DFT results

Ca2Ni4AlSi3 [C222, no. 21], Si-site Sb (SbSi) (4-fold site), substituted fraction x = 1/9 / r²SCAN / mean density of states in a window of roughly ±0.4 eV centred on E_F 0.575 states/eV per atom
Ta3MoAs4P4 [Cm, no. 8], neutral Ta vacancy (VTa) (next to 5 As, 3 P and 3 Ta), 36-atom host supercell / SCAN+rVV10 / mean density of states in a window of roughly ±0.4 eV centred on E_F 0.316 states/eV per atom
SrRhCoO6 [P312], neutral Co interstitial, 27-atom cell / TM (remark: doubtful: the average over energy may be far from the value at the Fermi level itself, and can even change the other way) / mean density of states in a window of roughly ±0.4 eV centred on E_F 0.590 states/eV per atom / DOS spin polarization near E_F -16.95 %
Hf2CSi [P63/mmc], Ga substituting for Si, 1 in 8 / HSE / mean density of states in a window of roughly ±0.4 eV centred on E_F 0.287 states/eV per atom
Sc3C2Sb [P63/mmc], neutral Sb vacancy, 36-atom cell / r²SCAN (remark: doubtful: the average over energy may be far from the value at the Fermi level itself, and can even change the other way) / mean density of states in a window of roughly ±0.4 eV centred on E_F 0.511 states/eV per atom
Ti2Pt2S3Se5 [Pm], neutral Pt vacancy (site 2 of 2), 24-atom cell / BEEF-vdW / mean density of states in a window of roughly ±0.4 eV centred on E_F 0.369 states/eV per atom
Zr2AlSi2 [P-1], Ga substituting for Al, 1 in 6 / r²SCAN / mean density of states in a window of roughly ±0.4 eV centred on E_F 0.419 states/eV per atom
AgSnBi [F-43m, no. 216] / r²SCAN / mean density of states in a window of roughly ±0.4 eV centred on E_F 0.358 states/eV per atom